DFT results

At the r2SCAN+rVV10 level, fluorinated (0001)-oriented α-phase Al<sub>2</sub>O<sub>3</sub> with 15.3 bridging F nm⁻², loaded with 1.5 HF nm⁻² (1.37 nm² cell) (remark: a rebuilt layer, which a real surface needn't reach; from a provisional projection) shows a mean pre-modification ICOHP of the unbroken back bonds to Al for a lifted surface O atom that binds 2 added H of -4.21 eV and an ICOHP on the modified surface averaged over the intact backbonds to Al neighbors of a raised surface O bearing 2 added H of -4.23 eV.

According to r2SCAN+rVV10, bare NiAl(110) following sulfur adsorption, 4.3 × 10¹⁴ cm⁻² S added (0.92 nm² cell) (remark: from a provisional projection) has an initial mean ICOHP of intact Ni–Al backbonds, surface Ni later bonded to 1 added S of -1.56 eV and a final-state average ICOHP of the unbroken back bonds to Al of surface Ni atoms having 1 added S neighbours of -1.39 eV.